DFT results

formula & symmetry & system & functional & remark & formation enthalpy [eV] \\
\hline
RuRh2Al3 & P4/mmm & neutral B interstitial, 24-atom cell, from the pure elements & HSE06 & doubtful: it includes the strain energy of another functional's geometry & 2.17 \\